Simulation summary

Task: estimate the r²SCAN on r²SCAN+rVV10 geometries result for a surface Cu atom (bonded to 9 Cu, and to Si and I of the adsorbate; level with the adsorbate-free surface's top heavy atom) beside reacted SiH2I2 (split into H2ISi (on Cu) and I (on Cu)) on pristine copper (111) substrate (θ = 1.14 nm⁻²) (remark: other products may be lower).
Answer: net Bader charge of the copper atom in the ground state -0.01 e and QTAIM charge of Cu in the presence of the core hole, including the hole's charge 0.52 e

Q: What does r²SCAN give for an extra Cu atom in amorphous SiO2 with one OH group to six Si (charge +1, mean over cells) (remark: the glass is a bond-switching model)?
A: The Cu Bader charge, initial configuration of migration is 0.75 e, the M_tot at the migration IS is 0 Bohr magnetons, the d_min(Cu–X), X = any atom, migration initial state is 1.91 Å and the host strain energy at the start of the migration path is 0.55 eV.